{"formula": "Cu2MnSnSe2S2", "sg": "Fmm2", "case": "1 + 1 superlattice", "xc": "PET-OMat-S (machine-learned potential)", "bulk modulus B [GPa]": 60}
{"formula": "MoSSe", "case": "sheet, two layers, parallel, S over a hollow", "xc": "rev-vdW-DF2", "interlayer binding energy of the bilayer [J m⁻²]": 0.347}
{"formula": "CrHfCN", "sg": "P3m1", "xc": "MACE-MPA-0 (machine-learned potential)", "remark": "not the ground state", "stiffness matrix element C44 [GPa]": 57.58, "ω_max(Γ) of the simulation cell [cm^-1]": 463.1}
{"formula": "RuAlBi2O6", "sg": "R3", "case": "1 + 1 superlattice", "xc": "PBE", "cell volume per atom [Å^3/atom]": 12.0}
{"formula": "ordered PbSe0.5S0.5", "sg": "P4/mmm", "case": "1 + 1 superlattice", "xc": "PBE", "cell volume per atom [Å^3/atom]": 28.6}
{"formula": "ordered In0.5Ga0.25Al0.25As", "sg": "P-4m2", "xc": "PET-MAD-S 1.6 (machine-learned potential)", "formation energy per atom [eV atom⁻¹]": -0.44}
{"formula": "LiSbS3", "sg": "R3c", "xc": "PBE0@PBE", "calculated band gap Eg [eV]": 1.83}
{"formula": "GaSbSe3", "sg": "Cc", "xc": "HSE06@PBE", "calculated band gap Eg [eV]": 1.67}